GaAl₄Sb₅ in Imm2 (+2% [010] uniaxial strain) was studied in PBEsol, where its average volume per atom equals 29.5 A^3/atom.
Within LDA, PbBi2SnO6 in R3 is found to have an average volume per atom of 15.1 A^3/atom.
Within r²SCAN+rVV10, TaNbO2S2 in Cm (+2.4% biaxial strain in the (100) plane) is found to have a density of states within about 0.2 eV of the Fermi energy of 0.391 states/eV per atom.
InSbNAs in P3m1 (in the unit cell of InGaNAs) was studied in r2SCAN, where its nearest-neighbor distance averaged over all atoms equals 2.250 Å and its mean distance between the antimony site and the 3 closest atoms equals 2.157 Å.